{"compound": "Zr3Pd4Sb4", "space_group": "I-42m, tetragonal", "method": "DFT (r2SCAN)", "average volume per atom [A^3/atom]": 23}
{"compound": "SrMg2Pd", "space_group": "Cmcm, orthorhombic", "system": "V_Mg^0, cell size N_atoms = 32", "method": "DFT (r2SCAN)", "DOS within ~0.4 eV of EF [states/eV per atom]": 0.520}
{"compound": "Fe6Co", "space_group": "I4/mmm, tetragonal", "system": "(001) facet, d_slab = 9.8 Å", "method": "PBEsol+SOC", "DOS within ~0.2 eV of EF [states/eV per atom]": 0.872, "largest local magnetic moment (spin contribution) [Bohr magnetons]": 2.888, "maximum absolute site-resolved orbital moment m_orb [Bohr magnetons]": 0.078}
{"compound": "HfPt4S2Se8", "space_group": "Cm, monoclinic", "system": "2D sheet, 2-layer", "method": "r2SCAN+D3(BJ)", "average distance from each atom to its closest neighbor [Å]": 2.481, "z_max − z_min of the atomic positions [Å]": 9.209, "average interlayer distance d [Å]": 5.752}
{"compound": "willemite-type zinc germanate", "system": "V_Ge^0, cell size N_atoms = 42", "method": "DFT (PBEsol)", "total spin moment per cell [Bohr magnetons]": 2, "largest local magnetic moment (spin contribution) [Bohr magnetons]": 0.671}
{"compound": "InTe", "space_group": "Fm-3m", "system": "As substituting for In, 12.5% As", "method": "DFT-LDA", "DOS within ~0.4 eV of EF [states/eV per atom]": 0.441}
{"compound": "La2CuSi2", "space_group": "C2/m, monoclinic", "system": "(010) facet, d_slab = 6.3 Å", "method": "HISS", "DOS within ~0.2 eV of EF [states/eV per atom]": 0.471}
{"compound": "V2Co2PtNi3", "space_group": "I4mm, tetragonal", "method": "DFT (PBEsol)", "theoretical band gap Eg [eV]": 0.0}